First-principles data

hexagonal Ru₂Co (space group P6̄m2), (112̄0)-oriented surface, 5.3 Å thick by r2SCAN meta-GGA (remark: doubtful) -> surface energy γ 2.92 J/m^2